DFT results

According to PBE0@PBE, the (11-20) surface of In2PAs in P3m1 (4.2 Å film) has an ionization energy of 6.17 eV.

According to MACE-MPA-0 (machine-learned potential), neutral interstitial Zr in ZrPtSe$_3$Te in P3m1 (24-atom host supercell, chemical potentials taken from the elemental phases) (remark: doubtful: it includes the strain energy of another functional's geometry) has an E$_{form}$ of -1.52 eV.

At the DFT-PBEsol level, ordered Hf$_{0.25}$Ti$_{0.75}$N in Pmmm shows a cell length a of 3.036 Å, a b-axis length of 4.297 Å and a cell length c of 6.067 Å.

At the HSE06@PBE level, a two-dimensional (2D) nanosheet of PbCdBr$_4$ in P2/m (1L) shows a calculated minimum direct band gap of 4.289 eV.